1. AgIn8Bi2 (space group C2/m): DFT-r2SCAN real part of the dielectric function at 633 nm -30, optical dielectric constant (imaginary part, 633 nm) 26
2. Sr3Ir8B6 (space group Fmmm): DFT-r2SCAN real part of the dielectric function at 633 nm 6.4, optical dielectric constant (imaginary part, 633 nm) 19
3. Ta6Mo5Sb (space group Immm): DFT-r2SCAN real part of the dielectric function at 633 nm 4.0, optical dielectric constant (imaginary part, 633 nm) 32
4. Fe4ZnGaC2 (space group P-6m2): DFT-r2SCAN real part of the dielectric function at 633 nm 7.5, optical dielectric constant (imaginary part, 633 nm) 26
5. Pd5Cu4Au4 (space group I4/m): DFT-r2SCAN real part of the dielectric function at 633 nm -9.3, optical dielectric constant (imaginary part, 633 nm) 17
6. CaRuSn2 (space group Cmcm): DFT-r2SCAN real part of the dielectric function at 633 nm 2.0, optical dielectric constant (imaginary part, 633 nm) 13
7. Zr5ZnSi3 (space group P63/mcm): DFT-r2SCAN real part of the dielectric function at 633 nm 5.7, optical dielectric constant (imaginary part, 633 nm) 18
8. HfPt5As (space group P4/mmm): DFT-r2SCAN real part of the dielectric function at 633 nm 13, optical dielectric constant (imaginary part, 633 nm) 26
9. AuZn2 (space group I4/mmm): DFT-r2SCAN real part of the dielectric function at 633 nm -21, optical dielectric constant (imaginary part, 633 nm) 9.8
10. La2Ni3CuAs4 (space group P-4m2): DFT-r2SCAN real part of the dielectric function at 633 nm 5.9, optical dielectric constant (imaginary part, 633 nm) 15
11. TiTaNi4 (space group P4/mmm): DFT-r2SCAN real part of the dielectric function at 633 nm 20, optical dielectric constant (imaginary part, 633 nm) 16
12. TiPd5Au4 (space group C2/m): DFT-r2SCAN real part of the dielectric function at 633 nm -14, optical dielectric constant (imaginary part, 633 nm) 24
13. ordered Hf0.25Ti0.75Si (space group Pm): DFT-r2SCAN real part of the dielectric function at 633 nm 2.3, optical dielectric constant (imaginary part, 633 nm) 18
14. NbRuRhPd (space group Pmmm): DFT-r2SCAN real part of the dielectric function at 633 nm -2.4, optical dielectric constant (imaginary part, 633 nm) 50
15. Ca2Au4Ga3Sn (space group P-4m2): DFT-r2SCAN real part of the dielectric function at 633 nm -12, optical dielectric constant (imaginary part, 633 nm) 16
16. AgSe4 (space group P2_1/c): r2SCAN+rVV10 real part of the dielectric function at 633 nm -2.8, optical dielectric constant (imaginary part, 633 nm) 11
17. Nb14S5 (space group Pnma): DFT-r2SCAN real part of the dielectric function at 633 nm -1.7, optical dielectric constant (imaginary part, 633 nm) 28
18. Y2Ir2Sn (space group Immm): DFT-r2SCAN real part of the dielectric function at 633 nm 4.3, optical dielectric constant (imaginary part, 633 nm) 13
19. Ta4GeC2S (space group P-6m2): DFT-r2SCAN real part of the dielectric function at 633 nm -8.8, optical dielectric constant (imaginary part, 633 nm) 22
20. Ca2Cu3ZnAl4 (space group P-4m2): DFT-r2SCAN real part of the dielectric function at 633 nm -13, optical dielectric constant (imaginary part, 633 nm) 11
21. ZrPd9Al2 (space group P4/mmm): DFT-r2SCAN real part of the dielectric function at 633 nm 7.3, optical dielectric constant (imaginary part, 633 nm) 33
22. Sr7Sb3N2 (space group I4/mmm): r2SCAN+rVV10 real part of the dielectric function at 633 nm 7.1, optical dielectric constant (imaginary part, 633 nm) 0.73
23. Sr2Ag12Ga5 (space group R-3m): DFT-r2SCAN real part of the dielectric function at 633 nm -18, optical dielectric constant (imaginary part, 633 nm) 13
24. ZrGa3 (space group Pm-3m): DFT-r2SCAN real part of the dielectric function at 633 nm -7.1, optical dielectric constant (imaginary part, 633 nm) 17